First-principles data

PET-MAD-S 1.6 (machine-learned potential) predicts that MgTiPdIn (F-43m, no. 216) has a formation energy of -0.34 eV atom⁻¹.

r2SCAN gives SrMnIrAs2 (F222, no. 22) a formation energy of -0.76 eV atom⁻¹.

HSE06 gives AuInAg (R-3m, no. 166) a formation energy of -0.08 eV atom⁻¹.

Measurements on Na3P (Na3As type, P63/mmc) find a formation enthalpy of -32 kcal/mol. PET-OMat-S (machine-learned potential) predicts that Na3P (P6/mmm) has a formation energy of -0.30 eV atom⁻¹.

PBEsol gives MgZn5GeO8 (Immm) a formation energy of -1.65 eV atom⁻¹.

HSE06 gives MgCuZn2Se4 (I-42m, no. 121) a formation energy of -0.74 eV atom⁻¹.

PET-OMat-S (machine-learned potential) predicts that CuSn5 (Cmmm, no. 65) has a formation energy of 0.09 eV atom⁻¹.

HSE06 gives InAlSb2 (P4/mmm, no. 123) (remark: doubtful: it includes the strain energy of another functional's geometry) a formation energy of 0.16 eV atom⁻¹.

r2SCAN predicts that CoRh2Ni3Zn6 (Immm, no. 71) has a formation energy of -0.26 eV atom⁻¹.

r2SCAN gives B2Sc3N5 (R3m) a formation energy of -0.93 eV atom⁻¹.

r2SCAN+SOC gives TlAsSe2 (R3m, no. 160) a formation energy of -0.20 eV atom⁻¹.

PET-MAD-S 1.6 (machine-learned potential) predicts that CsK3Te2 (P-4m2, no. 115) has a formation energy of -1.24 eV atom⁻¹.

As measured, As2S5 (amorphous) has a formation enthalpy of -146 kJ/mol (298.15 K). HSE06 predicts that As2S5 (Fdd2) (remark: doubtful: it includes the strain energy of another functional's geometry) has a formation energy of -0.07 eV atom⁻¹.

rVV10 predicts that MnPd2O6 (P-31m, no. 162) has a formation energy of -0.92 eV atom⁻¹.

PBEsol gives Ba2LaBiO6 (Fm-3m, no. 225) a formation energy of -2.46 eV atom⁻¹.

r2SCAN+rVV10 gives ScAlTa2O8 (Cmmm, no. 65) a formation energy of -3.34 eV atom⁻¹.